DFT results

GePb5C2 [Pmm2] by HSE06 hybrid DFT -> calculated band gap 0.00 eV
stannite-type CuMn2InSe4 [I-42m], -2.25% biaxial strain in the (001) plane by HSE06 hybrid DFT -> calculated band gap 1.90 eV
Ca4Cu4SbAs3 [I4mm, no. 107], at 5 GPa by r2SCAN meta-GGA -> lowest optical phonon at the zone centre (negative if imaginary) 71.53 cm⁻¹
Rb2Na2HgAs2 [R-3m] by LAK -> volume 36.4 Å³/atom
Al4GeO8 [C2/m, no. 12] by DFT-LDA -> hole mass (harmonic mean over directions) 4.096 m_e
GaAl2As3 [Pmn21] by r2SCAN meta-GGA -> lowest optical phonon at the zone centre (negative if imaginary) 64.18 cm⁻¹, mean lattice thermal conductivity at 300 K 39.92 W/(m K), mean lattice thermal conductivity at 300 K with a single isotope of each element 40.35 W/(m K)
Ta3Nb3Mo2WMn3 [Imm2, no. 44] by DFT (PBEsol) -> energy of formation -0.12 eV/atom
NbRh3 [Pm-3m], +3% biaxial strain in the (110) plane by HSE06 hybrid DFT (remark: without LO-TO splitting) -> top optical phonon 245 cm-1